First-principles data

Calculations on Sr$_3$Se$_2$I$_2$ (C2/m, no. 12) with r²SCAN+rVV10 yield an average atomic basin volume of strontium from Bader analysis of 20.1 Å^3, an average atomic basin volume of selenium from Bader analysis of 45.0 Å^3 and an average atomic basin volume of iodine from Bader analysis of 54.9 Å^3. With r²SCAN, we obtain for Ca2Pd4BiSb3 (P-4m2) a theoretical density of 7.75 g/cm^3. Calculations on MgNi$_2$O$_4$ (Cm, no. 8) with r²SCAN+U yield an electron band mass of 1.10 m₀. With r²SCAN + SOC, we obtain for Rb2GeS3 (C2/m) a valence-band spin splitting of 0.00 meV, a spin-splitting parameter α of the valence band of 0.00 eV Å, a CB spin splitting of 0.00 meV and a spin-splitting parameter α of the conduction band of 0.00 eV Å.